Calculated properties

## amorphous phase of In-Ga-Zn-O with 2:1:1 cation stoichiometry, O atom (bonded to 3 In; 2.27 Å from the defect) at an O vacancy holding two H (charge +2; as one H on metal and a hydroxyl; the missing O was bonded to 4 In; nearest metals In at 2.0 Å, In at 2.3 Å, In at 2.4 Å, In at 2.7 Å and In at 3.6 Å)
r2SCAN meta-GGA results
remark: not checked against measurements; a learned potential made the glass; without the cell's charged background, about 0.2 eV higher per unit of positive charge; with the core hole its sign may differ
initial-state O 1s binding-energy shift (relative to its element's mean in the defect-free film): -0.08 eV
initial-state O 1s binding-energy shift (relative to the same atom without the defect): 0.34 eV